Calculated properties

We ran r2SCAN meta-GGA on Ti5CuSb2 in I4/mcm and found that its shear modulus is 61 GPa and its Young's modulus is 157 GPa.